compound & symmetry & functional & result \\
\hline
Zn$_{2}$Hg$_{2}$SSe$_{3}$ & R3m & PET-OMat-S (machine-learned potential) & polycrystalline shear modulus in the Voigt-Reuss-Hill approximation 18.70 GPa; VRH Young's modulus 49.77 GPa; second-order elastic constant C$_{11}$ 76.72 GPa; second-order elastic constant C$_{12}$ 33.92 GPa; second-order elastic constant C$_{13}$ 32.24 GPa; second-order elastic constant C$_{33}$ 91.81 GPa \\
SrCo2B2 & Fddd & PBEsol & N(E) within ~0.2 eV of E$_{F}$ 0.263 states/eV per atom \\